First-principles data

compound	space group	case	functional	d_min(O-Re) [angstrom]	distance between the O atom and the closest Re site of the perfect lattice [angstrom]	O hop length [angstrom]
Re (rhenium)	P6₃/mmc, #194	Oᵢ diffusion, O at the maximum of the energy profile for [001] diffusion, neighboring 3 Re	DFT-r2SCAN	1.90	1.60	2.23